First-principles data

KRbAsOF₅ in Imm2 / OFR2 / excess enthalpy over a mechanical mixture of I4mm Rb₂AsOF₅ and I4mm K₂AsOF₅ 3.853 meV per atom